## β-Si3N4(10-10) with surface group densities of 4.5 nm⁻² for NH2 and 4.5 nm⁻² for NH, etch step (*N)3Si(NH2) + H2O(g) → (*N)3Si(OH) + NH3(g) (H2O replacing NH2), 1.32 nm² cell
HSE06-D3(BJ)//r2SCAN+rVV10 results
remark: r2SCAN+rVV10 missed its lab check on barriers
intrinsic activation barrier (referenced to the adsorbed reactants): 1.32 eV
E(TS) − E(separated reactants): 0.74 eV
reverse activation barrier with respect to the adsorbed final state: 1.75 eV

## OH-terminated α-cristobalite SiO2(101), 4.9 single SiOH/nm², reaction O-MoOCl3* + H2O → O-MoCl3(OH)2* (addition across a double bond; following O-H* + MoOCl4 → O-MoOCl3* + HCl; the grafted Mo is bonded to one O of the surface), 1.63 nm² cell
ωB97M-V//r2SCAN+rVV10 results
remark: not checked against measurements; a higher saddle may lie on the way
transition-state energy relative to the adsorbed state: 2.08 eV
apparent activation energy (TS relative to the separated reactants): 1.19 eV
activation energy of the reverse reaction: 0.61 eV

## H-terminated Si(100)-(2×1) with one H per dimer atom, reaction Si-H* + SiH3(NSi2H6) → Si-SiH3* + disilazane (ligand exchange on a hydrogen-ended surface), 1.18 nm² cell
RPBE//r2SCAN+rVV10 results
remark: not checked against measurements
transition-state energy above the adsorbed reactants: 1.68 eV
ΔE‡ relative to separated reactants: 2.03 eV
reverse activation barrier Ea,r with respect to the adsorbed products: 1.57 eV
overall Ea (max. rise from any state to a later state, incl. desorption): 2.03 eV